DFT results

| Crystal | Symmetry | Case | Method | Remark | Result | measured |
|---|---|---|---|---|---|---|
| anti-NiAs-type niobium(III) nitride | - | +3% [11-20] uniaxial strain | optB88-vdW | - | theoretical energy gap 0.00 eV | unstrained NbN (phase not stated): band gap = 0 eV (a metal, no gap) |
| AgBC4N4 (silver tetracyanoborate) | P-43m | (001) biaxial strain, ε = +0.8% | r²SCAN+rVV10 | - | median of the optical transition energies 8.267 eV | - |
| SiO2 | I41/amd | +1% uniaxial strain along [100], other dimensions held | r2SCAN | - | mean high-frequency relative permittivity 1.817; orientationally averaged refractive index in the long-wavelength limit 1.348 | unstrained SiO2 (amorphous): electronic permittivity = 2.13 (293 K, square of refractive index); unstrained SiO2 (quartz, P3121): refractive index = 1.5442 (at 589 nm, 293 K) |
| IrFeZn6 | Pmm2 | - | MACE-MPA-0 (machine-learned potential) | not the ground state | heat of formation -0.07 eV per atom | - |
| K3Ag2AuAs2 | C2/m | +2.4% biaxial strain in the (001) plane, other dimensions held | PBEsol | - | mh* (harmonic average over directions) 0.516 m₀; strain energy 5.120 meV/atom; mean in-plane stress σ∥ (positive = tensile) 1.220 GPa | - |
| MgCd2Hg2Se5 | R3m | - | PET-OMat-S+D3(BJ) (machine-learned potential) | - | volume 28.4 Å³ per atom | - |
| YGa3 | Pm-3m | -1% biaxial strain in the (001) plane | PET-MAD-S 1.6 (machine-learned potential) | without LO-TO splitting | highest optical phonon frequency at Γ 202 1/cm | - |
| Sc2ZrIn | P4/mmm | - | r2SCAN | - | bulk modulus B0 76 GPa | - |